Computed values

With LC-ωPBE-D3(BJ)/SMD//B3LYP-D4, we obtain for the cleavage of the Si-N bond in Si(NH2)2(OH)-NHSiH3 (Si3N4 cluster model) by aqueous F⁻ in the presence of NH4⁺ (associative route in 1 M pre-associated etchant with 3 extra explicit solvent waters) (remark: this method missed its lab check; probably overstates the barrier, as another protonated group would leave first; ωB97M-V's Si-N barriers are far below those from measured etch rates) a Gibbs energy of activation at 25 °C taken as the largest increase from the reactants or any preceding minimum of 49.2 kJ/mol and a log10 of the Eyring rate constant per bond (s⁻¹) at 25 °C and 1 M preassociated etchant of 4.2.
With DLPNO-CCSD(T)/CBS//B3LYP-D4 plus ωB97M-V/SMD solvation, we obtain for the aqueous cleavage of the Si-O bond of Si(OH)F2-OSiH3 (a cluster model of SiO2) by HF2⁻ (no further explicit waters, etchant at 1 mol/L, associative path) (remark: this method missed its lab check; with so few waters the separated reactants lie too high, so the etchant seems too reactive) a Gibbs energy of activation at 25 °C taken as the largest increase from the reactants or any preceding minimum of 49.8 kJ/mol and a log10 of the per-bond transition state theory rate in s⁻¹ at 25 °C in 1 M etchant of 4.1.